formula	case	theory	remark	q(E_F = E_VBM), GaN [e]	charge state with the lowest formation energy for E_F at the CBM of GaN [e]
nitrogen vacancy near the interface of (11̄00)-oriented GaN with SiO₂	d = 4.4 Å from interface 1 into GaN, NN: 4 Ga	TASK	one site in one model; shallow levels aren't counted	1	-1